Computed values

At the r2SCAN level, orthorhombic AlSrH5 (#57) (at 300 kelvin) shows a phonon frequency at 50% of cumulative κ_lat (grain size 100 nm) of 71 cm-1 and a phonon frequency at 90% of cumulative κ_lat (grain size 100 nm) of 485 cm-1.
According to r²SCAN+U, monoclinic TiNiY2O6 (#14) (at 600 kelvin) has a phonon frequency at 50% of cumulative κ_lat (grain size 100 nm) of 77 cm-1 and a phonon frequency at 90% of cumulative κ_lat (grain size 100 nm) of 271 cm-1.
According to r²SCAN+rVV10, CsCl-type KBr (at 300 kelvin) has a phonon frequency at 50% of cumulative κ_lat (grain size 100 nm) of 62 cm-1 and a phonon frequency at 90% of cumulative κ_lat (grain size 100 nm) of 93 cm-1.
At the r2SCAN level, rhombohedral Sm4Ge3S12 (#161) (at 300 kelvin) shows a phonon frequency at 50% of cumulative κ_lat (grain size 100 nm) of 39 cm-1 and a phonon frequency at 90% of cumulative κ_lat (grain size 100 nm) of 133 cm-1.